Computed values

Calculations on Sc_Mg–H_i in periclase (MgO) (charge +1, spin 1/2, about C3v symmetry, nucleus: Mg with 1 H at 1.88 Å and 6 O at 2.04 to 2.24 Å, 1.88 Å from the atom with the most spin, mean of 3 alike) with PBEsol on HSE06 geometries (remark: this charge is never the stable one) yield a CQ(²⁵Mg) of 0.48 MHz and a Voronoi spin population of the atom of 0.000 electrons.